Computed values

ωB97M-V//ωB97X-D3(BJ) run on gaseous Mo(CO)5(CNMe), name: pentacarbonyl(methyl isocyanide)molybdenum finished: Mo 4d contribution to the hole orbital after ionisation without geometry relaxation = 65 %, O 2p contribution to the hole orbital after ionisation without geometry relaxation = 16 %, C 2p contribution to the hole orbital after ionisation without geometry relaxation = 12 %, N 2p contribution to the hole orbital after ionisation without geometry relaxation = 4 %, hole-orbital RMS radius (vertical ionisation) = 1.9 Å
HSE06 ΔSCF on r2SCAN+rVV10 geometries run on dried amorphous SiO2, with strained, exposed Si and 1.4 free OH per nm², C atom (bonded to 2 H, C and Si) of intact adsorbed Si(nPr)(OMe)3, coverage 0.69 per nm² (remark: not checked against measurements; one small patch, and a learned potential made the glass; the surface is metastable, as it has a lower form) finished: core-level C 1s binding-energy shift (relative to C bonded to 2 H, C and Si in gaseous Si(nPr)(OMe)3) = 0.94 eV
PBE0-D3(BJ)//ωB97X-D3(BJ) run on the gas-phase dissociative ionization e⁻ + InMe(NMe3) → In(NMe3) + CH3⁺ + 2 e⁻ (remark: not checked against measurements) finished: thermochemical threshold E_th(0 K) = 12.19 eV
r2SCAN-D4//PBE0-D3(BJ) run on gas-phase reaction GaCl2(NHiPr) → GaCl2 + NHiPr (remark: not checked against measurements) finished: BDE at 298 K = 314.7 kJ mol⁻¹
ωB97X-D3(BJ) run on gaseous MoCl3(NCMe)2, name: bis(acetonitrile)trichloromolybdenum finished: zero-point energy correction = 2.685 eV
r2SCAN+rVV10 run on GaAs(110) surface terminated by one OH per top-layer Ga and one H per top-layer As, reaction O-H* + Hf(NMe2)4 → O-Hf(NMe2)3* + HNMe2 (first ligand exchange), 1.35 nm² cell (remark: this method missed its lab check on barriers; a barrierless path may exist; a lower path may exist) finished: surface reaction barrier from the adsorbed reactant, E_act = 0.05 eV, transition state energy with respect to the isolated reactants = -1.23 eV, reverse activation energy from the adsorbed products = 0.84 eV, overall activation energy, largest rise from any state to a later one, with desorption included = 0.69 eV
HSE06-D3(BJ)//r2SCAN+rVV10 with a ωB97M-V cluster correction run on β-Si3N4(0001) substrate with reactive-site densities of 6.0 NH2/nm² and 6.0 NH/nm², reaction N-H* + WCl5 → N-WCl4* + HCl (first ligand exchange), 1.50 nm² cell (remark: not checked against measurements) finished: adsorption energy prior to reaction, negative for binding = -1.71 eV, pre-desorption reaction energy, from separated reactants to adsorbed products = -1.23 eV
DD-PBE0 run on substitutional chlorine impurity (Cl_O) in amorphous In-Ga-Zn-O of composition In:Ga:Zn = 1:4:1, at an O site originally bonded to Ga at 1.88 Å, Ga at 1.89 Å, Ga at 2.00 Å (remark: a learned potential made the glass; not checked against measurements; one site in one model; may include the glass's own relaxation; the ion has left its site, so it's more like an interstitial near a neutral vacancy; includes a lasting rearrangement of the glass) finished: E_c − ε(+1/−1) = 0.19 eV
PBEsol ΔSCF on r2SCAN+rVV10 geometries run on Mo(110), with half a layer of O in threefold hollows (2×1), surface Mo atom (bonded to O and 10 Mo, and to 2 Si of the adsorbate; 1.0 Å below the adsorbate-free surface's top heavy atom) beside intact adsorbed Si2H6, coverage 0.89 per nm² (remark: its lab check passed, but had no case like this; partly dissociated, with a bond stretched by over 18%) finished: Mo 3d5/2 XPS peak position on a Fermi-referenced binding-energy scale calibrated with one measured line = 227.94 eV, ΔE_B(Mo 3d5/2) relative to the substrate line = 0.05 eV
r2SCAN+rVV10//rev-vdW-DF2 run on reaction Ti(N(CH3)2)(NH)* → Ti(HN(CH3)2)N* on N/Ti-terminated TiN(100) (remark: the same calculation in rev-vdW-DF2 missed its lab check) finished: E_a from the adsorbed reactant = 2.24 eV
transition-state theory on r2SCAN+rVV10 run on a-Al2O3 (7.2 OH/nm²), reaction [C6H6N]* + WF6 → F* + [C6H6N]WF5 at a full inhibitor layer of aniline (bound by aniline + OH* → C6H6N* + H2O; 4.5 per nm²), 1.11 nm² cell, gas at 10 Pa (remark: not checked against measurements; from a constrained structure, not a true saddle; one patch of a glass that a learned potential made; the slab has a lower form; the top may be a constrained point on the way into the layer; with estimated vibrations) finished: log10 of net reaction events per site per second at 250 °C, disregarding competing reactions = -12.8, log10 of net reaction events per site per second at 400 °C, disregarding competing reactions = -10.1, log10 of net reaction events per site per second at 550 °C, disregarding competing reactions = -8.3
r2SCAN+rVV10 run on free-standing (010) slab of monoclinic (P21/c) Hf0.5Zr0.5O2 with 6 cation layers, Hf and Zr in alternate planes, with 3 H2O taken up on each face per 27 Å² cell (remark: not checked against measurements; some molecules are loosely bound and turn easily; sensitive to the arrangement of H) finished: abs(E_vac(top face) − E_vac(bottom face)) = 0.07 eV, ionisation energy change ΔIE from the bare film (bulk band-edge reference, two-face average) = -2.41 eV
r2SCAN+rVV10 run on one Pb atom on a free-standing h-BN monolayer with a four-atom vacancy (one B atom plus its three nearest neighbors removed), where it lands finished: q_Bader(Pb) = 0.36 e, Hirshfeld moment on Pb = 0.99 μB, net spin moment = 2 μB, closest Pb–B distance = 3.03 Å
transition-state theory on ωB97M-V//r2SCAN+rVV10 run on a-TiO2 (4.1 OH/nm²), reaction O-H* + MoO2(acac)2 → O-MoO(OH)(acac)2* (MoO2(acac)2 = bis(acetylacetonato)dioxomolybdenum), 1.46 nm² cell, gas at 10 Pa (remark: r2SCAN+rVV10 missed its lab check on sticking probabilities; a higher saddle may lie on the way; a lower path may exist; a lower, reacted state exists; one patch of a glass that a learned potential made; the product can fall back, so it assumes a further step that takes 1 s; with estimated vibrations) finished: log10 of net reaction events per site per second at 150 °C, disregarding competing reactions = -9.3, log10 of net reaction events per site per second at 250 °C, disregarding competing reactions = -8.8, log10 of net reaction events per site per second at 350 °C, disregarding competing reactions = -10.2, log10 of net reaction events per site per second at 450 °C, disregarding competing reactions = -11.2
r2SCAN+rVV10 run on polar o-phase (Pca21) ZrO2 (101) film with 8 layers of metal ions and vacuum on both sides, polar axis c, 1×2 cell, with 1 × (F⁻ added on the positive face and O replaced by F on the negative face) per 74 Å² cell (remark: not checked against measurements) finished: effective CN in cation plane 7, counted from the surface toward which the polarization points = 6.3, effective CN in cation plane 8, counted from the surface toward which the polarization points = 5.2
ωB97M-V/C-PCM//B3LYP-D4 run on aqueous cleavage of the Si-N bond of Si(NH2)3-NHSiH3 (a cluster model of silicon nitride) by HO2⁻ (keeping its O-O bond), 3 further explicit waters, etchant at 1 mol/L, associative path (remark: this method missed its lab check; in ωB97M-V/SMD it lies below a neighboring minimum, so is no barrier from that side) finished: ΔG(TS3, Si–N cleavage + H transfer) vs. separated reactants at 25 °C = 61.0 kJ mol⁻¹
PBEsol ΔSCF on r2SCAN+rVV10 geometries run on pristine surface of amorphous InGaZnO4, surface Zn atom (bonded to 3 O, and to C of the adsorbate; 0.9 Å below the adsorbate-free surface's top heavy atom) beside intact adsorbed GaEt3, coverage 0.86 per nm² (remark: its lab check passed, but had no case like this; one small patch, and a learned potential made the glass; partly dissociated, with a bond stretched by over 18%; at best metastable, as a reacted form is lower) finished: ΔE_B(Zn 2p3/2) relative to the substrate line = 0.51 eV
r2SCAN+rVV10 run on a-Si:H (10% H, H12Si108 cell), one CH4 molecule (remark: not checked against measurements; a learned potential made the glass) finished: E_sol (most stable site, vs. free gas, < 0 if bound, median of 5 cells) = 0.05 eV, median solution energy over 5 cells with zero-point correction (most favourable site in each, relative to the free gas, negative if bound) = 0.12 eV
rev-vdW-DF2//r2SCAN+rVV10 run on hydroxylated β-Ga2O3(010) with 5.8 terminal and 5.8 bridging OH/nm², reaction O-H* + InCp → O-In* + CpH (first ligand exchange), 1.37 nm² cell (remark: r2SCAN+rVV10 missed its lab check on barriers) finished: surface reaction barrier from the adsorbed reactant, E_act = 0.64 eV, transition state energy with respect to the isolated reactants = 0.03 eV, reverse activation energy from the adsorbed products = 0.87 eV, overall activation energy, largest rise from any state to a later one, with desorption included = 0.64 eV
HSE06 (relaxed in HSE06) run on a-In-Zn-O (In:Zn = 1:3) containing an H_i defect (remark: a learned potential made the glass; not checked against measurements; leaves out levels buried in the valence band; some of its traps are shallow in r2SCAN, and may ionise in a larger cell) finished: standard deviation over sites of the filled Kohn-Sham defect level (charge -1, as a hydroxyl beside two trapped electrons) = 0.30 eV
HSE06 hybrid DFT run on O vacancy near the interface of SiO2 on Si0.5Ge0.5(001) strained to Si, 0.7 Å into the amorphous SiO2 from interface 2, at a site bonded to 2 Si (remark: one site in one model; one charge is only metastable; this method missed its lab check) finished: E(+2/0) − E_V, with E_V of amorphous SiO2 = 3.40 eV, energy from the +2/0 transition level up to the amorphous SiO2 CBM = 4.07 eV, ε(+1/0) − E_VBM, Si0.5Ge0.5 = -2.01 eV, energy from the +1/0 defect transition level up to the Si0.5Ge0.5 CBM = 2.75 eV, E(+1/0) − E_V, with E_V of amorphous SiO2 = 2.62 eV, energy from the +1/0 transition level up to the amorphous SiO2 CBM = 4.86 eV
PBEsol on rescaled r2SCAN geometries run on cubic Rh in Fm-3m, cubic, free-standing 3.04 nm thick (100) film, 16 atomic layers, 300 K, current along [001] (remark: not checked against measurements) finished: width-normalized ballistic conductance = 74.8 G₀/nm, ballistic Landauer conductance per cross-sectional area G/A = 1.92 ×10¹⁵ S/m², specific ballistic conductance (G/A) divided by its bulk value = 0.801, conductivity ratio σ/σ_bulk assuming equal, constant relaxation times = 0.640
scalar-relativistic r2SCAN run on single gas-phase pair of neutral Li and Cl atoms, lowest electronic state found, relative to the separate atoms (remark: not checked against measurements) finished: interaction energy ΔE_int at 0.25 Å = 856.4 eV, interaction energy ΔE_int at 0.3 Å = 597.6 eV, interaction energy ΔE_int at 0.35 Å = 425.0 eV, interaction energy ΔE_int at 0.4 Å = 306.5 eV, interaction energy ΔE_int at 0.45 Å = 224.3 eV, interaction energy ΔE_int at 0.5 Å = 166.7 eV
CCSD(T)//ωB97X-D3(BJ) run on splitting of a free GeCl2(CO) molecule into neutral GeCl(CO) and Cl fragments (remark: not checked against measurements) finished: bond strength (BDE, 0 K) = 3.83 eV